Computed values

Q: What does DFT (PBEsol) give for polar orthorhombic (Pca21) Hf$_{0.5}$Zr$_{0.5}$O$_{2}$ with Ti on 12.5% of the cation sites (-2% biaxial strain relative to the polar phase's (001) plane, lowest-energy orientation for this phase, one Hf$_{14}$Zr$_{14}$Ti$_{4}$O$_{64}$ SQS cell) (remark: not checked against measurements)?
A: The ΔE relative to the polar Pca2_1 film is -17.0 meV per formula unit.

Q: What does hybrid DFT (HSE06) give for Hf on In's site next to a vacancy of In in bixbyite In2O3 in Ia-3 (charge -1, spin 1/2, on the In site with 6 O at a mean 2.18 Å and the In site with 6 O at a mean 2.19 Å, about C1 symmetry, nucleus: O with 4 In at 2.16 to 2.22 Å, 2.66 Å from the atom with the most spin) (remark: this charge is never the stable one)?
A: The ¹⁷O principal hyperfine coupling constant (smallest in magnitude) is 3.54 MHz, the principal component of A(¹⁷O) with the second-largest magnitude is 3.89 MHz, the largest-magnitude principal value of the ¹⁷O hyperfine tensor is -26.9 MHz and the core spin-polarisation contribution to A$_{iso}$(¹⁷O) is 8.43 MHz.

Task: estimate the r2SCAN on PBEsol geometries result for Mg randomly substituted for Rh in Rh (rhodium) in Fm$\bar{3}$m (5.8 defects per 100 lattice sites).
Answer: approximate Rh share of the projected DOS at the Fermi level 100 % and approximate Mg share of the projected DOS at the Fermi level 0.0 %

Task: estimate the HSE06+D3(BJ) result for an O vacancy near the interface between amorphous HfO$_{2}$ and monolayer WSe$_{2}$, HfO$_{2}$ on top (6.3 Å from interface 1 on the amorphous HfO$_{2}$ side, site bound to 3 Hf, Fermi energy at the valence band edge of the WSe$_{2}$ monolayer, chemical potential from molecular O$_{2}$) (remark: one site in one model; not checked against measurements).
Answer: formation energy of the +1 charge state 4.53 eV and formation energy of the 0 charge state 6.62 eV

Task: estimate the DFT (r2SCAN) result for an extra H atom in amorphous W4N (in one cell, at the most stable site, with nearby atoms W 1.89, W 1.90, W 1.94 Å away, without zero-point energy) (remark: not checked against measurements; a learned potential made the glass).
Answer: lowest site solution energy per atom referenced to gaseous H$_{2}$ -0.16 eV

Q: What does optB88-vdW on rev-vdW-DF2 geometries give for an ordered monolayer of the phosphonic acid C11H23O3P (R-PO(OH)2 → RPO3H* + ½ H2, R = undec-10-enyl) on Pt(111) (clean surface) (1-molecule cell, 5 molecules/nm²) (remark: this kind of calculation missed its lab check; such changes were mostly too negative; noisy by about 0.05 eV; includes a rearrangement of the surface)?
A: The work-function modification Δϕ due to the coating is -1.88 eV.

Task: estimate the DFT (r2SCAN) result for one nitrogen atom introduced into the amorphous TiN structure (in one cell, at the highest saddle of the easiest endless path, with nearby atoms N 1.40, Ti 2.01, Ti 2.04, Ti 2.54 Å away) (remark: a learned potential made the glass; no mode is imaginary here, as the unstable one also moves the host).
Answer: vibrational frequency ν$_{min}$ of N (lowest of 3 modes, fixed host) 286 cm⁻¹, median of the three nitrogen vibration frequencies in the frozen-host approximation 393 cm⁻¹ and nitrogen vibrational wavenumber in the fixed host (highest of three modes) 728 cm⁻¹

Task: estimate the PBEsol on HSE06 geometries result for a pair made of a C dopant on an O site and a Nb dopant on a Hf site ($\mathrm{C_{O}}$–$\mathrm{Nb_{Hf}}$) in m-hafnium oxide (charge -2, spin 1/2, on the O site with 4 Hf at a mean 2.20 Å, about C1 symmetry, nucleus: Nb with 1 C at 1.99 Å and 6 O at 2.10 to 2.36 Å, part of the defect and with the most spin).
Answer: integrated spin magnetization in the atom's Voronoi volume 0.605 electrons

Q: What does DFT (r2SCAN) give for cleavage through a sheet of Cl on N sites in the (100) plane of TiN in Fm-3m (2.79 Cl per nm² or 1 per 4 primitive cells of the plane, neutral cell, cut between atomic planes 2.12 Å apart, with Ti and N outermost on both sides, with Cl on the relaxed surface after cleaving)?
A: The work function Φ (of the face with Cl) is 3.37 eV.

Task: estimate the G0W0@ωB97X-D3(BJ)//ωB97X-D3(BJ) result for gaseous Mo(NH2)3 (name: triamidomolybdenum) (remark: not checked against measurements).
Answer: ionization energy of occupied level 1, counted from the highest, degenerate levels grouped 8.1 eV, ionization energy of occupied level 2, counted from the highest, degenerate levels grouped 8.2 eV, ionization energy of occupied level 3, counted from the highest, degenerate levels grouped 8.6 eV, ionization energy of occupied level 4, counted from the highest, degenerate levels grouped 9.7 eV, ionization energy of occupied level 5, counted from the highest, degenerate levels grouped 12.7 eV and ionization energy of occupied level 6, counted from the highest, degenerate levels grouped 13.0 eV

Q: What does ωB97M-V/SMD//B3LYP-D4 give for the aqueous cleavage of the Si-O bond of Si(OSiH3)(OH)2-OSiH3 (a cluster model of SiO2) by HF2⁻ (4 further explicit waters, etchant at 1 mol/L, associative path) (remark: this method missed its lab check)?
A: The reactant-complex free energy at 25 °C, referenced to the free reactants is 16.6 kJ mol⁻¹, the G$_{rel}$ of the Si–F bond-forming, H-transfer transition state TS1 (25 °C, zero at separated reactants) is 42.5 kJ mol⁻¹, the free energy of intermediate 1 (adduct) at 25 °C with respect to the separated reactants is 30.6 kJ mol⁻¹, the relative Gibbs energy of TS2 (hydrogen transfer, 25 °C, separated reactants as zero) is 34.6 kJ mol⁻¹, the ΔG(IM2) relative to isolated reactants (adduct, T = 25 °C) is 33.4 kJ mol⁻¹ and the ΔG(TS3, Si–O cleavage) vs. separated reactants at 25 °C is 34.7 kJ mol⁻¹.

Q: What does r2SCAN molecular dynamics give for one impact of a neutral 15 eV Ar atom on WSe$_{2}$ (monolayer) (impacting along the normal, in-plane distances 0.51 Å from the uppermost Se and 1.48 Å from W 1.7 Å below the top, at 0 K) (remark: one trajectory, not a mean)?
A: The Ar projectile depth at deepest penetration (from the topmost host atom, positive downward) is -1.42 Å, the shortest distance reached between the projectile and any selenium atom is 1.78 Å, the energy of the most energetic Se recoil in the target is 6.15 eV and the energy of the most energetic W recoil in the target is 3.14 eV.

Q: What does PBEsol on HSE06 geometries give for a pair made of a Li dopant on a Ga site and a N dopant on an O site ($\mathrm{Li_{Ga}}$–$\mathrm{N_{O}}$) in β-gallium oxide (charge 0, spin 1/2, on the O site with 3 Ga at a mean 1.91 Å and the Ga site with 6 O at a mean 2.00 Å, about C1 symmetry, nucleus: Ga with 4 O at 1.80 to 1.96 Å, 2.78 Å from the atom with the most spin) (remark: the isotropic part lacks core polarization)?
A: The A$_{iso}$(⁶⁹Ga) is -10.3 MHz and the b(⁶⁹Ga) (axial hf term, A∥ = a + 2b) is 1.27 MHz.

Task: estimate the r2SCAN+rVV10 on rev-vdW-DF2 geometries result for an ordered monolayer of the phosphonic acid C11H25O4P (R-PO(OH)2 → RPO3H* + ½ H2, R = 11-hydroxyundecyl) on Ta(110) (clean surface) (remark: this kind of calculation missed its lab check).
Answer: surface density that minimises the energy per adsorbed molecule (3.72, 4.35 and 5.21 compared) 3.72 molecules/nm²

Task: estimate the r2SCAN+rVV10 result for the band of the symmetric C-H stretch of CH3 bonded to Si (3 modes per cell) at the reacting site before the step O-SiMe3* + ZrCp(NMe2)3 → O-Zr(C5H5)(NMe2)2* + SiMe3(NMe2) (earlier: SiMe3(NMe2) binds at O-H and loses NMe2 as HNMe2) on α-cristobalite SiO$_{2}$(101) surface with 4.9 single silanol groups per nm² (A$_{cell}$ = 1.6 nm²) (remark: such values missed their lab check in r2SCAN+rVV10).
Answer: intensity-weighted band centre (harmonic) 3008 cm⁻¹, band position with Morse anharmonic correction 2882 cm⁻¹ and harmonic frequency of the deuterated isotopologue (D replacing H) 2162 cm⁻¹

Task: estimate the rev-vdW-DF2 result for RuCl₂(CO)₃(a) → RuCl₂(CO)₂(a) + CO(a) on chlorine-precovered ruthenium (0001) at 3.9 Cl nm⁻² (in-plane cell area 1.02 nm²) (remark: this method missed its lab check on clean surfaces' barriers; the saddle has no imaginary mode on a rigid slab; the layer rearranges into a higher form than its reference, and a lower one may exist).
Answer: difference in gas-referenced transition-state energy between the covered and clean surfaces (covered − clean) 0.77 eV

Q: What does PBEsol ΔSCF on HSE06 geometries give for an Al atom (bonded to 4 O at 1.72 to 1.84 Å; bonded to the added O; 1.0 Å into the amorphous Al2O3 from the interface) at an As dangling bond (backed by one Al, one Ga and one In) with O in place of the As (charge 0; 0.7 Å into the In0.5Ga0.5As from the interface) in a stack of Al$_{2}$O$_{3}$/As-terminated In$_{0.5}$Ga$_{0.5}$As(001) (remark: atoms' shifts narrowly missed their lab check; one small model of the interface; the alloy is an ordered stand-in; the frozen core made Al's shifts 12% off in test molecules)?
A: The core-level shift (CLS) of Al 2p from its mean binding energy inside the pristine (defect-free) amorphous Al$_{2}$O$_{3}$ is -0.92 eV, the ΔE$_{init}$(Al 2p) relative to the mean binding energy inside defect-free a-Al$_{2}$O$_{3}$ is -0.70 eV and the screening contribution to the Al 2p binding-energy shift with respect to the average inside the a-Al$_{2}$O$_{3}$ without the defect is -0.22 eV.

Task: estimate the RPBE on rescaled r2SCAN geometries result for an isolated 0.22 nm thick (100) slab of TaN (tantalum nitride) in Fm$\bar{3}$m (conduction along [001] at 300 K, thickness of 1 atomic plane) (remark: not checked against measurements).
Answer: ballistic electrical conductance per unit width with a rigid -0.2 eV shift of the Fermi level 4.10 G₀/nm, ballistic electrical conductance per unit width with a rigid -0.1 eV shift of the Fermi level 4.31 G₀/nm, ballistic electrical conductance per unit width with a rigid +0.1 eV shift of the Fermi level 4.97 G₀/nm and ballistic electrical conductance per unit width with a rigid +0.2 eV shift of the Fermi level 5.27 G₀/nm

Task: estimate the rev-vdW-DF2 result for H2 adsorbed on Co/Si-terminated CoSi(100) precovered with 13.7 Si per nm² (1.17 nm² cell) (remark: this method missed its lab check on clean surfaces; it binds differently on the clean surface).
Answer: change in adsorption energy relative to the clean surface (positive = weaker binding) 0.59 eV

Task: estimate the rev-vdW-DF2 result for the reaction Mo(NH3)Cp2* → Mo(NH2)Cp2* + H* on Mo/N-terminated β-Mo2N(001) (remark: this method missed its lab check; an adsorbate's ring lies on the surface, and has nearly left its metal).
Answer: energy barrier for the surface reaction from the adsorbed initial state 0.72 eV

Task: estimate the DFT (r2SCAN) result for NiGe (nickel germanide) in Pnma (MnP-type cell with c > a > b, [100] shear loading on (010), otherwise stress-free).
Answer: shear stress (true) at 18.6% applied shear strain 15.0 GPa and shear stress (true) at 21% applied shear strain 14.5 GPa

Q: What does DD-PBE0 on HSE06 geometries give for a pair made of a Sr dopant on a La site and an Y dopant on a La site ($\mathrm{Sr_{La}}$–$\mathrm{Y_{La}}$) in A-lanthanum oxide (charge 0, spin 1/2, about C1 symmetry, nucleus: La with 7 O at 2.37 to 2.76 Å, 4.42 Å from the atom with the most spin) (remark: a lower, rearranged state exists; the isotropic part lacks core polarization)?
A: The ¹³⁹La Fermi contact hyperfine coupling is 8.03 MHz and the lanthanum-139 axial hyperfine parameter b (with A∥ = a + 2b) is 6.34 MHz.

Q: What does PBEsol on HSE06 geometries give for a pair made of a Cl dopant on an O site and a F dopant on an O site ($\mathrm{Cl_{O}}$–$\mathrm{F_{O}}$) in monoclinic zirconia in P2$_{1}$/c (charge +1, spin 1/2, on the O site with 3 Zr at a mean 2.09 Å and the O site with 3 Zr at a mean 2.09 Å, about C1 symmetry, nucleus: F with 3 Zr at 2.17 to 2.30 Å, part of the defect, 2.3 Å from the atom with the most spin) (remark: in a test radical the isotropic part was over 25% off the all-electron value)?
A: The ¹⁹F isotropic hyperfine interaction A$_{iso}$ is 5.60 MHz and the ¹⁹F axial hyperfine parameter (A∥ − a$_{iso}$)/2 is 12.2 MHz.

Q: What does r2SCAN+rVV10 give for a surface Co atom (bonded to H and 9 Co; level with the adsorbate-free surface's top heavy atom; one of 2 alike) beside the adsorbed product of the step NH3 → NH2* + H* (NH3 dissociates at a bond to H) on adsorbate-free Co (0001) facet (1.19 nm⁻² coverage) (remark: the product may have lower forms)?
A: The Co-H bond distance is 1.74 Å, the minimum Co–Co bond length is 2.40 Å and the Co-Co bond length (max) is 2.50 Å.

Task: estimate the RPBE//rev-vdW-DF2 result for the reaction H2O2* → 2 OH* on Ir(111) precovered with 1.9 hfac per nm² (1.61 nm² cell, hfac: hexafluoroacetylacetonate) (remark: not checked against measurements; an adsorbed state may be short-lived; the layer rearranges into a higher form than its reference, and a lower one may exist).
Answer: surface reaction energy ΔE, each adsorbate in its own cell -1.92 eV

Task: estimate the rev-vdW-DF2 result for the reaction C2H6* → C2H5* + H* on Al-terminated Ni2Al3(10-11) (remark: this method missed its lab check).
Answer: energy barrier for the surface reaction from the adsorbed initial state 1.05 eV and E$_{a}$,app (from the gas-phase reactant) 0.83 eV

Q: What does r2SCAN on r2SCAN+rVV10 geometries give for the reaction Zr-O + HBr → Zr-Br + H-O of one molecule with one Zr-O bond in amorphous-phase Zr$_{2}$Al$_{2}$O$_{7}$ (one 2.17 Å Zr–O bond picked for a low transition state and a low product, attacked Zr bonded to 7 O, leaving O bonded to 1 Al and 2 Zr at 99° and 138° to the bond) (remark: the same calculation in r2SCAN+rVV10 missed its lab check on reaction energies; a learned potential made the glass; other bonds change too; the search is unsure in glasses with a metal; the molecule falls apart with no barrier; the attacked bond doesn't fully break)?
A: The ΔE$_{rxn}$ (vs. free molecule + empty glass, negative = favourable) is 0.22 eV.

Task: estimate the r2SCAN with half a core hole result for an O atom (neighbours Zn at 1.98 Å (which has 4 O), In at 2.20 Å (6 O), In at 2.26 Å (5 O), Zn at 2.27 Å (5 O)) in amorphous In-Zn-O with In:Zn = 2:1 (defect-free quenched configuration #4, spectral broadening 1 eV, measured ZnO peak used as the energy calibration standard) (remark: such values missed their lab check; a learned potential made the glass).
Answer: O K-edge absorption onset at a cross section of 0.25 Mb 531.41 eV, center of gravity of the O K-edge absorption from 528 to 548 eV 537.91 eV, E$_{peak}$ (O K-edge XAS, peak 1 of 3) 534.3 eV, O K-edge absorption peak energy (2nd of 3 peaks) 537.3 eV and energy position of peak 3 of 3 in the O K-edge absorption spectrum 544.2 eV

Q: What does hybrid DFT (HSE06) give for Ar at an interstitial site ($\mathrm{Ar_{i}}$) in Al$_{7}$BN$_{8}$ in Cm (alloy with an ordered atomic arrangement) (remark: the carriers may be the host's own; a lower state may be missing; a charge may not be stable; this method missed its lab check on levels)?
A: The zero-phonon line energy E$_{ZPL}$ for capture of a hole by the defect with charge -1 is 3.83 eV, the Franck–Condon relaxation energy on hole trapping by the -1 charge state is 1.96 eV, the average phonon energy ⟨ħω⟩ for hole trapping at a defect of charge -1 is 71 meV, the classical barrier height E$_{b}$ for nonradiative h⁺ capture at q = -1 is 0.44 eV, the emission maximum assuming radiative hole capture by a center of charge -1 is 1.86 eV and the 300 K emission peak width (FWHM) for capture of a VBM hole by the -1 charge state is 0.94 eV.

Q: What does r2SCAN + T-matrix and Boltzmann transport give for a N dopant on a Sb site ($\mathrm{N_{Sb}}$) in AlSb (aluminum antimonide) (q = -1, 1 unpaired spin, defect density 1e20 cm⁻³, without phonon-carrier scattering) (remark: this method missed its lab check on dopants that give free carriers; the defect's scattering is probably a little low; leaves out scattering by the defect's spin or reorientation)?
A: The ⟨τ$_{ph}$-def⁻¹⟩ at 0.5 THz (IFC perturbation only) is 0.098 ns⁻¹, the ⟨τ$_{ph}$-def⁻¹⟩ at 1 THz (IFC perturbation only) is 2.3 ns⁻¹, the ⟨τ$_{ph}$-def⁻¹⟩ at 1.5 THz (IFC perturbation only) is 13 ns⁻¹, the ⟨τ$_{ph}$-def⁻¹⟩ at 2 THz (IFC perturbation only) is 38 ns⁻¹ and the ⟨τ$_{ph}$-def⁻¹⟩ at 3 THz (IFC perturbation only) is 55 ns⁻¹.

Task: estimate the r2SCAN with a full core hole result for an O atom (neighbours Ga at 1.88 Å (which has 4 O), Ga at 2.09 Å (5 O), In at 2.15 Å (5 O)) in In-Ga-Zn oxide (amorphous, 3:1:1 metal atomic ratio) (defect-free quenched configuration #6, spectral broadening 1 eV, measured ZnO peak used as the energy calibration standard) (remark: not checked against measurements; a learned potential made the glass).
Answer: O K-edge absorption cross section at the 1st of 3 peaks 1.14 Mb, O K-edge absorption cross section at the 2nd of 3 peaks 0.86 Mb and absolute height of the 3rd of 3 oxygen K-edge absorption peaks 0.43 Mb

Task: estimate the DD-RSH-CAM result for Ce on Zr's site in HfZrO4 in P21 (an ordered alloy) (remark: a further charge may be stable; not checked against measurements).
Answer: maximum stable charge state, q$_{max}$ 0.00 e